Simulation summary

[LAK on r²SCAN geometries] low-density non-crystalline InGaZnO₄ (mass density 4.75 g/cm³), Ga atom (bonded to 4 O; 3.94 Å from the defect) at interstitial H (charge +1; as a hydroxyl; nearest metals Ga at 2.5 Å, Ga at 2.7 Å, In at 2.8 Å, Ga at 3.3 Å and Ga at 3.9 Å) (remark: such values missed their lab check; a learned potential made the glass; includes a lasting rearrangement of the glass): C_Q(⁷¹Ga) = 13.5 MHz